Calculated properties

formula  system  functional  remark  ΔBE(As 3d5/2) vs. the substrate peak [eV]
clean GaAs(110) surface  surface As atom (bonded to 3 Ga, and to Hf of the adsorbate; 0.3 Å below the adsorbate-free surface's top heavy atom; one of 2 alike) beside the adsorbed product of the step Hf(NMe2)4 → Hf(NMe2)3* + NMe2*, adsorbed at a surface density of 0.74 × 10¹⁴ per cm²  PBEsol ΔSCF on r2SCAN+rVV10 geometries  its lab check passed, but had no case like this; the product may have lower forms  -0.04